DFT results

Ba2N4RbRe [P2_1] was studied in r²SCAN, where its average net Bader charge per Rb atom equals 0.78 e, its average net Bader charge per Ba atom equals 1.46 e, its average net Bader charge per Re atom equals 2.17 e and its average net Bader charge per N atom equals -1.47 e.

Ca2Co [I4/mmm] was studied in r²SCAN, where its average net Bader charge per Ca atom equals 1.06 e and its average net Bader charge per Co atom equals -2.12 e.